Within DFT-r2SCAN, Rb₂SbSiF₉ (space group R3m) is found to have a density of 4.07 g/cm³, an energy above competing phases of 46 meV/atom and a cohesive energy of 4.36 eV/atom.